DFT results

Formula  Space group  Theory  Result
Mg3ZnIn3  Cmmm  r²SCAN  average atomic basin volume of magnesium from Bader analysis 7.6 Å³; average atomic basin volume of zinc from Bader analysis 30.1 Å³; average atomic basin volume of indium from Bader analysis 34.2 Å³
CaSi2B2O8  Pnma  r²SCAN  average atomic basin volume of calcium from Bader analysis 12.4 Å³; average atomic basin volume of silicon from Bader analysis 2.7 Å³; average atomic basin volume of boron from Bader analysis 1.1 Å³; average atomic basin volume of oxygen from Bader analysis 14.5 Å³
Na2CaThF8  I-4m2  r²SCAN  average atomic basin volume of sodium from Bader analysis 8.2 Å³; average atomic basin volume of calcium from Bader analysis 11.4 Å³; average atomic basin volume of thorium from Bader analysis 17.1 Å³; average atomic basin volume of fluorine from Bader analysis 15.2 Å³
Mg12InSn3  P4/mmm  r²SCAN  average atomic basin volume of magnesium from Bader analysis 10.4 Å³; average atomic basin volume of indium from Bader analysis 56.9 Å³; average atomic basin volume of tin from Bader analysis 57.5 Å³
Ca(SCN)2  C2/c  r²SCAN  average atomic basin volume of calcium from Bader analysis 13.4 Å³; average atomic basin volume of carbon from Bader analysis 9.7 Å³; average atomic basin volume of nitrogen from Bader analysis 17.7 Å³; average atomic basin volume of sulfur from Bader analysis 26.6 Å³
MgAlB4  Pbam  r²SCAN  average atomic basin volume of magnesium from Bader analysis 5.2 Å³; average atomic basin volume of aluminum from Bader analysis 4.1 Å³; average atomic basin volume of boron from Bader analysis 11.6 Å³
BaPdF5  P-1  r²SCAN  average atomic basin volume of barium from Bader analysis 23.2 Å³; average atomic basin volume of palladium from Bader analysis 13.5 Å³; average atomic basin volume of fluorine from Bader analysis 13.4 Å³
MgPt4ZnGa2  R-3m  r²SCAN  average atomic basin volume of magnesium from Bader analysis 5.0 Å³; average atomic basin volume of platinum from Bader analysis 20.2 Å³; average atomic basin volume of zinc from Bader analysis 9.8 Å³; average atomic basin volume of gallium from Bader analysis 11.2 Å³